{"compound": "B3 AlSb", "system": "under 4.5 GPa pressure", "method": "revTPSS", "theoretical minimum direct energy gap [eV]": 2.329, "experimental value": "AlSb (F-43m) at ambient pressure: smallest direct gap 2.22 eV (300 K)"}
{"compound": "NiCo₄Si₁₀", "space_group": "R3̄m", "method": "GGA-PBEsol", "lattice parameter along the a axis [Å]": 3.761, "unit-cell edge length c [Å]": 46.14, "mass density [g/cc]": 5.071, "mean NN distance [Å]": 2.286, "shortest Si–neighbor distance in the first coordination shell [Å]": 2.263, "distance from Si to its farthest first-shell neighbor [Å]": 2.670}